Simulation summary

HSE06 run on orthorhombic CaMgSeS (Amm2), [010] axis strained uniaxially by -3.6% finished: calculated band-gap energy = 3.55 eV